DFT results

tolbachite (CuCl$_2$) | r²SCAN+rVV10 and HSE06 | optical dielectric constant: 3.73 | ionic contribution to the dielectric constant: 2.19 | optical refractive index: 1.93 | birefringence Δn: 0.507 | reflectivity below the band gap: 0.101 | electronic polarisability: 7.24 Å³ per formula unit
lanthanum manganese oxide (La$_3$MnO$_6$) (space group Cmc2$_1$) | r²SCAN+U and HSE06 | optical dielectric constant: 4.14 | ionic contribution to the dielectric constant: 19.0 | optical refractive index: 2.03 | birefringence Δn: 0.051 | reflectivity below the band gap: 0.116 | electronic polarisability: 19.5 Å³ per formula unit
Ba2Cu3O5 (space group Cmmm) | DFT-HSE06 | optical dielectric constant: 4.77 | optical refractive index: 2.18 | birefringence Δn: 0.522 | reflectivity below the band gap: 0.138 | electronic polarisability: 19.9 Å³ per formula unit
La$_2$InSbO$_7$ (space group Imma) | DFT-r2SCAN | optical dielectric constant: 4.18 | ionic contribution to the dielectric constant: 13.0 | optical refractive index: 2.05 | birefringence Δn: 0.007 | reflectivity below the band gap: 0.118 | electronic polarisability: 19.1 Å³ per formula unit
LiCuVO4 (space group Imma) | DFT-HSE06 | optical dielectric constant: 4.23 | optical refractive index: 2.06 | birefringence Δn: 0.214 | reflectivity below the band gap: 0.120 | electronic polarisability: 8.78 Å³ per formula unit
chromium tungsten fluoride (CrWF$_6$) (space group R$\bar{3}$) | DFT-HSE06 | optical dielectric constant: 2.77 | optical refractive index: 1.66 | birefringence Δn: 0.041 | reflectivity below the band gap: 0.062 | electronic polarisability: 9.14 Å³ per formula unit
cesium hydride (CsH) (space group Cmcm) | r²SCAN and r²SCAN+rVV10 | optical dielectric constant: 3.24 | ionic contribution to the dielectric constant: 6.07 | optical refractive index: 1.80 | birefringence Δn: 0.010 | reflectivity below the band gap: 0.082 | electronic polarisability: 5.76 Å³ per formula unit; vs expt.: CsH (Fm-3m): refractive index = 1.28 (at 589 nm)
beta-AgBiSe$_2$ | DFT-HSE06 | optical dielectric constant: 17.0 | optical refractive index: 4.12 | birefringence Δn: 0.501 | reflectivity below the band gap: 0.371 | electronic polarisability: 20.0 Å³ per formula unit